First-principles data

r²SCAN-L run on CaAg2Sn2 [I4/mmm] (remark: doubtful: it includes the strain energy of another functional's geometry) finished: formation enthalpy = -0.2 eV per atom
SevenNet-l3i5 (machine-learned potential) run on Zr-Co-Pd-Pt compound Zr8Co6PdPt [P2/m] (remark: doubtful: it relaxed to a cell whose proportions differ from the given one's by over 8%) finished: formation enthalpy = -0.4 eV per atom
SevenNet-0 (machine-learned potential) run on RuCo2Pt5Ni2 [P2/m] finished: formation enthalpy = 0.0 eV per atom
DFT-PBEsol run on Al3In4P2As5 [R3m] finished: formation enthalpy = -0.3 eV per atom
DFT-PBEsol run on PdP2 [Pa-3] finished: formation enthalpy = -0.5 eV per atom
PET-OMat-S (machine-learned potential) run on Co-Al compound CoAl5 [P4/mmm] finished: formation enthalpy = -0.2 eV per atom
PET-OMAD-S (machine-learned potential) run on Al5In3P6As2 [R3m] finished: formation enthalpy = -0.4 eV per atom
PET-OMat-S (machine-learned potential) run on Y-Au-In-Ga compound Y4Au2InGa [R-3m] finished: formation enthalpy = -0.7 eV per atom